Calculated properties

1. Ca2 Ge1 Pd2 in Fdd2: r²SCAN mean ε2 of the transitions between bands from 800 to 2500 nm 38.0, mean absorption of a small sphere in water from 700 to 1350 nm 4.9 μm² per μm³, mean absorption of a small sphere in water from 400 to 700 nm 24.6 μm² per μm³
2. Na2TeO4 in Cmmm: r²SCAN electronic permittivity 2.65, lowest optical vibration at Γ 97 cm⁻¹, highest vibration at Γ, with the longitudinal shift 797 cm⁻¹, lowest polar vibration 167 cm⁻¹, static birefringence 1.64
3. AgBr in Cmcm: HSE computed least direct gap 2.21 eV [experiment: AgBr (phase not stated): smallest direct gap 4.44 eV (4.2 K, exciton peak plus binding energy, optical absorption)]
4. Pd3 Ru3 Sc2 Zr4 in P$\bar{3}$m1: r²SCAN net moment 0.00 μB per atom
5. Mg1 Na1 Pb1 Tl1 in F$\bar{4}$3m: PBEsol, Reuss's bound at 300 K Reuss bulk modulus at 300 K by PBEsol 29 GPa
6. epsilon-NiIn: GGA-PBEsol phonon-limited resistivity at 300 K along the best direction 3.46 μΩ cm, ratio of the highest to the lowest resistivity by direction 6.87, phonon-limited resistivity at 77 K by Ziman's formula 1.32 μΩ cm, rise of the phonon-limited resistivity with temperature at 300 K 0.36 % per K, Drude lifetime of the electrons at 300 K 23.4 fs, plasma energy in PBEsol 5.10 eV
7. Ba2 Hf1 N4 Ti1 in P4mm: HSE volume 16.8 Å³ per atom
8. Bi1 O4 Pa1 in R$\bar{3}$m: r²SCAN+rVV10 highest vibration at Γ, without the longitudinal shift 591 cm⁻¹, strongest Raman line between 120 and 400 cm⁻¹ 370 cm⁻¹, scattering efficiency of the strongest Raman line between 120 and 400 cm⁻¹ 64.6 10⁻⁹ per cm and steradian, scattering efficiency of all the Raman lines between 120 and 400 cm⁻¹, longitudinal ones aside 64.6 10⁻⁹ per cm and steradian, share of the strongest Raman line between 120 and 400 cm⁻¹ in the spectrum's area 5 %
9. B1 Cu1 Mg1 O3 in P2$_{1}$/m: r²SCAN+rVV10 with independent particles and HSE06's gap, where absorption reaches 1 per μm (remark: 0.62 eV above the gap) photon energy at which absorption reaches 1 per μm 3.25 eV
10. F2 H1 Mg1 Rb1 in Pmma: r²SCAN+rVV10 energy of formation -2.50 eV per atom
11. RbSrBi2O6 in Fm-3m, wavelength: 633, thickness: 10: GGA-PBE yellowness b* -4, chroma C* 4, share of sunlight that a flat surface absorbs 66 %, share of daylight that a film 10 nm thick passes 78 %, width of the hyperbolic range of photon energy 0.00 eV
12. Ca2 Ge3 La3 in P6$_{3}$/mcm: r²SCAN+rVV10 largest atomic moment 0.08 μB, magnetisation 0.05 T, size of the spin polarisation at Fermi level 45 %, lead of parallel spins over the best other order 33 meV per magnetic atom
13. Ge1 Pb3 S4 in R3m: HSE computed band gap 0.69 eV
14. ordered K$_{0.5}$Na$_{0.5}$Cl in Imma: r²SCAN density 2.05 g/cm³, energy above competing phases 39 meV/atom, cohesive energy 3.26 eV/atom [experiment: K0.5Na0.5Cl (alloy, Fm-3m): density 2.0538 g/cm³ (X-ray density from lattice constant)]
15. Cl1 O2 Os1 in Cmcm: r²SCAN volume 17.3 Å³ per atom
16. Ga2(CN2)3 in R-3c: r²SCAN energy of formation -0.06 eV per atom